DFT results

r²SCAN ΔSCF on r²SCAN+rVV10 geometries gives a surface Zr atom (bonded to 6 O and H, and to N of the adsorbate; 1.3 Å below the adsorbate-free surface's top heavy atom) beside the adsorbed product of the step SiMe3(NMe2) → SiMe3* + NMe2* on clean (-111) face of ZrO2 in the monoclinic phase (0.75 nm⁻² coverage) (remark: its lab check passed, but had no case like this; its calibration, in a metal, may not carry over; the product may have lower forms; less sure for a transition metal in a compound) a core-level Zr 3d5/2 binding energy (from the vacuum level of the adsorbate-free surface, calibrated to one measured line) of 186.57 eV.